{"compound": "sapphire (aluminum oxide)", "system": "beryllium atom occupying an aluminum lattice site (Be_Al), charge +1, spin 1, about C1 symmetry, nucleus: O with 4 Al at 1.87 to 2.03 Å, 2.48 Å from the atom with the most spin", "method": "HSE06", "smallest-magnitude principal value of the ¹⁷O hyperfine tensor [MHz]": 1.86, "intermediate-magnitude principal value of the ¹⁷O hyperfine tensor [MHz]": 1.89, "¹⁷O principal hyperfine coupling constant (largest in magnitude) [MHz]": -30.1, "core-polarization contribution to the ¹⁷O isotropic hyperfine coupling constant [MHz]": 8.79}